DFT results

LiTaO₂ (P6₃/mmc, No. 194) by TASK -> computed excess of the least direct gap over the band gap in TASK 0.00 eV
InAlP₂ (P4̄m2, No. 115) by TASK -> computed excess of the least direct gap over the band gap in TASK 0.44 eV
MgSnP2 (P-4m2) by TASK -> computed excess of the least direct gap over the band gap in TASK 0.00 eV
HfGe₂N₄ (P3̄m1, No. 164) by TASK -> computed excess of the least direct gap over the band gap in TASK 0.12 eV
WAs₂Te₂ (R3m, No. 160) by TASK -> computed excess of the least direct gap over the band gap in TASK 0.19 eV
SrCa(O₂)₂ (C2, No. 5) by TASK -> computed excess of the least direct gap over the band gap in TASK 0.48 eV
Na₂InIrS₄ (R3̄m, No. 166) by TASK -> computed excess of the least direct gap over the band gap in TASK 0.08 eV
tolovkite (IrSbS) (P2₁3, No. 198) by TASK -> computed excess of the least direct gap over the band gap in TASK 0.18 eV
LiIn2GaAs2Se2 (P-4m2) by TASK -> computed excess of the least direct gap over the band gap in TASK 0.00 eV
Ag2BeSnS4 (I-42m) by TASK -> computed excess of the least direct gap over the band gap in TASK 0.00 eV
Al₂GeO₅ (Pnma, No. 62) by TASK -> computed excess of the least direct gap over the band gap in TASK 0.03 eV
CsKPdP₂ (Cmcm, No. 63) by TASK -> computed excess of the least direct gap over the band gap in TASK 0.06 eV
BaSr3SnSeS4 (P1) by TASK -> computed excess of the least direct gap over the band gap in TASK 0.02 eV
AgGa₂AsS₂ (Pnnm, No. 58) by TASK -> computed excess of the least direct gap over the band gap in TASK 0.00 eV
NaLi₅Zn₃Se₃S₃ (P31m, No. 157) by TASK -> computed excess of the least direct gap over the band gap in TASK 0.00 eV
BaSn₂Te₃ (P3̄m1, No. 164) by TASK -> computed excess of the least direct gap over the band gap in TASK 0.00 eV
GaAlGeSiAs2 (P3m1) by TASK -> computed excess of the least direct gap over the band gap in TASK 0.29 eV
CsGaS2-mC16 (C2/c) by TASK -> computed excess of the least direct gap over the band gap in TASK 0.05 eV
Sc₃Al₃C₂O₅ (P6₃/mmc, No. 194) by TASK -> computed excess of the least direct gap over the band gap in TASK 0.69 eV
Li2Zn3GeP4 (I-42m) by TASK -> computed excess of the least direct gap over the band gap in TASK 0.42 eV
Ti₂SnO₆ (C2/c, No. 15) by TASK -> computed excess of the least direct gap over the band gap in TASK 0.05 eV
InSiSe₃ (P3̄1m, No. 162) by TASK -> computed excess of the least direct gap over the band gap in TASK 0.44 eV
Y2TiS5 (Pbam) by TASK -> computed excess of the least direct gap over the band gap in TASK 0.00 eV
Cd3Ga2Si2As2P2S4 (P2) by TASK -> computed excess of the least direct gap over the band gap in TASK 0.00 eV